Calculated properties

| crystal | space group | case | method | remark | result |
|---|---|---|---|---|---|
| Ti2Pt3Se10 | #12 | sheet, layer number N = 1 | HSE06+D3(BJ) | - | IP 5.52 eV |
| Sc3RuCo2Sn3 | P-62m | (10-10) surface, 6.4 Å film | DFT-r2SCAN | doubtful: it includes the strain energy of another functional's geometry | surface energy per unit area 1.64 J/m² |
| Sc4AsTe4 | #87 | - | PET-OMAD-S (machine-learned potential) | - | single-crystal elastic constant C44 26.08 GPa; maximum zone-centre vibrational frequency of the computational cell 240.3 cm^-1; ν (Hill average) 0.218; polycrystalline longitudinal sound velocity 4.384 km/s; transverse wave speed cT in a polycrystalline solid 2.632 km/s; Debye temperature from elastic constants 293.8 K |
| Al2AsBi (1 1 0) surface | #122 | film 8.5 angstroms in thickness | DFT-r2SCAN | - | IP 5.01 eV |